crystal; space group; lab value; method; result
LaMg11Cd; C2/m; -; r²SCAN; "volumetric mass density 2.79 g cm⁻³; signed distance to the hull of all other phases (positive above) -5 meV per atom; E_coh per atom 1.94 eV per atom; density of states at the Fermi energy 0.34 per eV per atom"
Sr2CuO3; Immm; -; r2SCAN+U; "volumetric mass density 5.47 g cm⁻³; signed distance to the hull of all other phases (positive above) -30 meV per atom"
Ba2Pt3; R-3m; -; r²SCAN; "volumetric mass density 11.22 g cm⁻³; signed distance to the hull of all other phases (positive above) 131 meV per atom; E_coh per atom 4.99 eV per atom; density of states at the Fermi energy 0.25 per eV per atom"
CaNi2Zn3; P6/mmm; -; r²SCAN; "volumetric mass density 6.36 g cm⁻³; signed distance to the hull of all other phases (positive above) -37 meV per atom; E_coh per atom 2.94 eV per atom; density of states at the Fermi energy 0.50 per eV per atom"
W5FeB18; P3m1; -; r²SCAN; "volumetric mass density 8.99 g cm⁻³; signed distance to the hull of all other phases (positive above) 77 meV per atom; E_coh per atom 6.70 eV per atom; density of states at the Fermi energy 0.15 per eV per atom"
rutile SnO2; -; density = 7 g/cm³ (cassiterite, synthetic), cohesive energy = 1381.1 kJ/mol (standard enthalpy of atomisation at 298 K); r²SCAN; "volumetric mass density 6.89 g cm⁻³; E_coh per atom 4.81 eV per atom"
LiSr2Ga7; C222; -; r²SCAN; "volumetric mass density 5.37 g cm⁻³; signed distance to the hull of all other phases (positive above) -1 meV per atom; E_coh per atom 3.00 eV per atom; density of states at the Fermi energy 0.32 per eV per atom"
GdHCl2; P63/mmc; -; r2SCAN+rVV10; "volumetric mass density 4.75 g cm⁻³; signed distance to the hull of all other phases (positive above) -34 meV per atom; E_coh per atom 4.40 eV per atom"